r2SCAN gives ScZrS2 (R3m) a volume of 18 Å³ per atom.
r2SCAN predicts that Cu2SeF (C2/m) has a mean Bader charge (Cu) of 0.67 e, a mean Bader charge (Se) of -0.56 e and a mean Bader charge (F) of -0.78 e.
r2SCAN predicts that Sr2AcBiO6 (P21/c) has an electrons per atom (filled shells, Ac 5f) of 0.5, a band centre from the valence band top (filled shells, Ac 5f) of -1.41 eV, an electrons per atom (filled shells, O 2p) of 5.0 and a band centre from the valence band top (filled shells, O 2p) of -1.44 eV.
r²SCAN+rVV10 gives CaLa5P6 (C2/m) a volume of 27 Å³ per atom.
r2SCAN gives Sr6AlIr2O12 (C2/m) a shear modulus of 75.8 GPa, a Young's modulus of 193 GPa, a Poisson ratio of 0.27, a density of 6.65 g/cm³, a hydrostatic bulk modulus of 141 GPa and a universal anisotropy index of 0.08.
r²SCAN+rVV10 gives Bi2OS2 (P4/nmm) a mean Bader basin volume (Bi) of 20.7 Å³, a mean Bader basin volume (O) of 12.0 Å³ and a mean Bader basin volume (S) of 27.5 Å³.
r2SCAN gives LaAu6 (C2/c) an electrons per atom (filled shells, La 5d) of 2.2, a band centre from the Fermi level (filled shells, La 5d) of -3.42 eV, an electrons per atom (filled shells, La 4f) of 0.2, a band centre from the Fermi level (filled shells, La 4f) of -2.79 eV, an electrons per atom (filled shells, Au 5d) of 9.7 and a band centre from the Fermi level (filled shells, Au 5d) of -4.48 eV.
r²SCAN+rVV10 predicts that LiPb2YTe4 (P2/m) has a hole mass (at 6° from a) of 0.21 m_e, a hole mass (along b) of 0.26 m_e and a hole mass (at 6° from the normal to the ab plane) of 0.33 m_e.
r2SCAN gives KAlGe3O8 (Cm) a mean Bader basin volume (K) of 16.8 Å³, a mean Bader basin volume (Al) of 3.2 Å³, a mean Bader basin volume (Ge) of 6.1 Å³ and a mean Bader basin volume (O) of 12.1 Å³.
r2SCAN gives LaMnN2 (Pmmn) a bulk modulus of 164 GPa.
r2SCAN gives Pt2CuGa3 (R-3c) a states at the Fermi level of 0.30 per eV per atom.
r2SCAN gives Ce4Mo4Al7C3 (P-1) a log moment slope with log volume of 3.49 and a hydrostatic bulk modulus of 106 GPa.
r2SCAN predicts that NaBiSiS4 (P21/c) has a nearest neighbours (Si–S) of 2.10 Å, a nearest neighbours (Bi–S) of 2.71 Å and a nearest neighbours (Na–S) of 2.95 Å.
r2SCAN gives Cs2B2S3O13 (P21/c) an electron density of states mass of 0.56 m_e, an effective density of conduction states at 300 K of 1e+19 per cm³, a distance to the next conduction band of 0.57 eV, a hole mass of 17 m_e, a hole density of states mass of 14 m_e and an effective density of valence states at 300 K of 1.3e+21 per cm³.
r2SCAN gives DyCuSn (P63mc) a volume of 21 Å³ per atom.
r2SCAN predicts that Mg6Au2Al (Immm) has an absorption of a small sphere in water (400 to 700 nm) of 9.8 μm²/μm³ and an absorption of a small sphere in water (700 to 1350 nm) of 2.0 μm²/μm³.
r²SCAN+U+rVV10 gives K3NiCl6 (P4/mnc) a field gradient Vzz (Ni) of -1.76 ×10²¹ V/m², a field gradient's asymmetry (Ni) of 0.00, a quadrupole coupling size (Ni) of 6.88 MHz and a highest NQR line (Ni) of 3.44 MHz.
r²SCAN+rVV10 predicts that NiPS3 (C2/m) has an electron mass (at 18° from the normal to the bc plane) of 2.5 m_e, an electron mass (along b) of 3.0 m_e and an electron mass (at 18° from c) of 7.5 m_e.
r²SCAN+U shifted to the HSE06 gap gives Rb2KMnF6 (I4/m) an onset of direct absorption at 1 per μm of 6.21 eV, a theoretical onset above band gap of 2.52 eV, an onset of direct absorption at 10 per μm of 7.04 eV, a direct absorption at 589 nm of 0.00 per μm and an efficiency of an ideal solar cell 0.5 μm thick by direct absorption of 0.1 %.
r²SCAN+rVV10 gives C14H30N2O14 (P-1) a field gradient Vzz (N) of -2.79 ×10²¹ V/m², a field gradient's asymmetry (N) of 0.16, a quadrupole coupling size (N) of 1.38 MHz and a highest NQR line (N) of 1.09 MHz.
r2SCAN gives La12Cu5Bi (Immm) a states at Fermi level with spin-orbit coupling of 0.91 per eV per atom.
r²SCAN+rVV10 predicts that Rb3Mg2SnBr9 (P-3m1) has an electron mass (in the ab plane) of 0.31 m_e and an electron mass (along c) of 0.45 m_e.
r2SCAN predicts that Y2CoGa3 (Cm) has a magnetic moment of 0.0 μB per atom.
r2SCAN predicts that AcOsSi2 (P21/m) has a theoretical band gap with spin-orbit coupling of 0.00 eV.
r²SCAN+U+rVV10 predicts that KTlFe2Br8 (P-1) has a volume of 35 Å³ per atom.
r2SCAN predicts that Ba2Ti6O11N2 (Cm) has a hole mass (along b) of 2.0 m_e, a hole mass (at 3° from the normal to the bc plane) of 5.5 m_e and a hole mass (at 3° from c) of 21 m_e.
r2SCAN predicts that Sc11Pd4Ag9 (Cmmm) has a plasma frequency of 3.65 eV, a rms Fermi velocity of 3.75 ×10⁵ m/s, a resistivity times mean free path of 15.1 ×10⁻¹⁶ Ω m², a lowest plasma frequency of 3.18 eV, a highest plasma frequency of 4.12 eV and a resistivity times mean free path along best axis of 12.9 ×10⁻¹⁶ Ω m².
r2SCAN gives VGaAl (I4/mmm) an elastic constant (C11) of 167 GPa, an elastic constant (C12) of 134 GPa, an elastic constant (C13) of 51.3 GPa, an elastic constant (C33) of 322 GPa, an elastic constant (C44) of 45.1 GPa and an elastic constant (C66) of 115 GPa.
r2SCAN gives Mo2CoNi6 (C2/m) a formation energy of 0.0 eV per atom.
r2SCAN gives Sr3Au2Sn4 (C2/m) a shear modulus of 25.9 GPa, a Young's modulus of 66.2 GPa, a Poisson ratio of 0.28, a density of 7.25 g/cm³, a hydrostatic bulk modulus of 46.9 GPa and a universal anisotropy index of 0.55.
r²SCAN+rVV10 gives Tl2La2PaS6 (C2/m) a nearest neighbours (Pa–S) of 2.74 Å, a nearest neighbours (La–S) of 2.88 Å and a nearest neighbours (Tl–S) of 3.21 Å.
r2SCAN gives CrNiRhPt (Pmmm) a site moments (Cr) of 2.84 μB, a site moments (Ni) of -0.85 μB, a site moments (Rh) of -0.53 μB and a site moments (Pt) of -0.22 μB.